{"formula": "Ti2CN", "sg": "R-3m", "case": "(10-14)-oriented surface, slab: large", "xc": "r2SCAN meta-GGA", "adsorption energy of H by r2SCAN [eV]": 0.09, "adsorption energy of S by r2SCAN [eV]": -0.93, "adsorption energy of H less that of S by r2SCAN [eV]": 1.02}